DFT results

Q: What does r2SCAN give for Sc4InSnN in Cmcm, #63?
A: The interband ε2 (0.5 eV) is 13, the interband ε2 (0.75 eV) is 28, the interband ε2 (1 eV) is 27, the interband ε2 (1.25 eV) is 27, the interband ε2 (1.5 eV) is 28 and the interband ε2 (2 eV) is 14.

Q: What does r2SCAN+rVV10 give for C15H13Cl2N3O5 in Cc, #9?
A: The nearest neighbours (C–H) is 1.08 Å, the nearest neighbours (C–O) is 1.22 Å, the nearest neighbours (O–N) is 1.22 Å, the nearest neighbours (C–C) is 1.36 Å, the nearest neighbours (C–N) is 1.36 Å and the nearest neighbours (C–Cl) is 1.73 Å.

Task: estimate the r2SCAN result for Sr3AgGa2 in Cmmm.
Answer: reflectance (450 nm) 51 %, reflectance (550 nm) 56 %, reflectance (633 nm) 63 % and reflectance (650 nm) 64 %

Task: estimate the r2SCAN+U result for MnHf4(PO4)6 in R-3, #148.
Answer: elastic constant (C11) 207 GPa, elastic constant (C12) 97.1 GPa, elastic constant (C13) 65.1 GPa, elastic constant (C33) 124 GPa, elastic constant (C44) 48.2 GPa and elastic constant (C14) -7.1 GPa

Q: What does r2SCAN give for Sc8PTe3S3 in R-3m, #166?
A: The shear modulus is 47.5 GPa, the Young's modulus is 118 GPa, the Poisson ratio is 0.24, the density is 4.36 g/cm³, the hydrostatic bulk modulus is 75.3 GPa and the universal anisotropy index is 0.45.

Task: estimate the r2SCAN+rVV10 result for Sr2La4As3O2 in I4/mmm, #139.
Answer: mean Bader basin volume (Sr) 21.4 Å³, mean Bader basin volume (La) 22.6 Å³, mean Bader basin volume (As) 41.3 Å³ and mean Bader basin volume (O) 14.1 Å³

Q: What does r2SCAN+rVV10 give for Cs3Ce3YS8 in R-3m?
A: The nearest neighbours (Y–S) is 2.77 Å, the nearest neighbours (Ce–S) is 2.81 Å and the nearest neighbours (Cs–S) is 3.50 Å.

Task: estimate the r2SCAN + SOC result for FrReO4 in I41/a, #88.
Answer: r2SCAN gap with the coupling 4.81 eV

Q: What does r2SCAN give for triclinic rubidium niobate?
A: The electron mass (at 2° from a) is 3.4 m_e, the electron mass (at 6° from the normal to the ab plane) is 17 m_e and the electron mass (at 7° from b) is 29 m_e.

Q: What does r2SCAN give for La2Au6Ge3 in P-62m, #189?
A: The formation energy is -0.6 eV per atom.

Q: What does r2SCAN give for anti-ThCr2Si2-type Ce2BiO2 in I4/mmm, #139?
A: The interband ε2 (0.5 eV) is 6.3, the interband ε2 (0.75 eV) is 5.5, the interband ε2 (1 eV) is 5.4, the interband ε2 (1.25 eV) is 4.8, the interband ε2 (1.5 eV) is 5.2 and the interband ε2 (2 eV) is 4.7.

Task: estimate the r2SCAN+U+rVV10 result for Cs2MnI2Br4 in I4/mmm, #139.
Answer: electrons per atom (filled shells, Cs 5p) 6.0, band centre from the valence band top (filled shells, Cs 5p) -7.40 eV, electrons per atom (filled shells, Mn 3d) 5.2, band centre from the valence band top (filled shells, Mn 3d) -4.18 eV, electrons per atom (filled shells, I 5p) 5.3 and band centre from the valence band top (filled shells, I 5p) -1.32 eV